First-principles data

DFT-PBEsol predicts that Li2Sn3PbTe6 (C2/m) (on the lattice of Li2Sn3GeTe6) has a DOS within ~0.4 eV of E_F of 0.327 states/eV per atom.

DFT (LDA) predicts that WMo₂O₈ (C2/m, monoclinic) has a DOS within ~0.4 eV of E_F of 0.271 states/eV per atom.

BLYP gives Ba4NiBiO8 (Cmmm) a DOS within ~0.4 eV of E_F of 0.241 states/eV per atom.

DFT-PBEsol gives PuRuB₄ (Cmmm, orthorhombic) (+3% uniaxial strain along [010]) (remark: not the ground state) a DOS within ~0.4 eV of E_F of 0.869 states/eV per atom, a spin polarisation in the vicinity of the Fermi level of 69.14 %, a largest atomic spin magnetic moment of 4.164 μ_B, a strain energy of 12.70 meV per atom and a uniaxial stress (+ tensile, − compressive) of 13.27 GPa.